formula & space group & method & remark & result \\
\hline
triclinic Sc$_{2}$Ge$_{2}$O$_{7}$ (scandium digermanate) & P-1 & DFT (r2SCAN) & - & ΔE$_{f}$ -2.72 eV per atom \\
triclinic CGe$_{7}$O$_{32}$Sr$_{16}$ & P1 & r²SCANh & - & D$_{calc}$ 4.98 g cm⁻³; energy relative to competing phases 21 meV per atom \\
MgCdGe2P4 & I-4 & DFT (r2SCAN) & - & bulk modulus B$_{0}$ 73 GPa \\
triclinic La$_{2}$Mn$_{6}$O$_{24}$Rh$_{7}$Sb & P-1 & hybrid DFT (HSE06) & the magnetic order is undecided & net spin moment 0.15 Bohr magnetons per atom \\
monoclinic Ir$_{3}$Ru$_{2}$ & C2/c & DFT (r2SCAN) & - & cell volume per atom 13.9 Å³ per atom \\
cubic Ca$_{6}$HfO$_{8}$ & Fm-3m & derived from HSE06, and from the study of doping limits (r²SCAN, against HSE06's band edges) & - & energy span from the hole-doping limit to the electron-doping limit 3.64 eV \\
cubic K$_{2}$S$_{3}$Sn$_{2}$ & I2$_{1}$3 & r²SCAN+rVV10 & - & ΔE$_{f}$ -0.91 eV per atom \\
cubic AlIn$_{7}$Sb$_{8}$ & F-43m & DFT (r2SCAN) & - & shear elastic modulus 24 GPa; E 60 GPa \\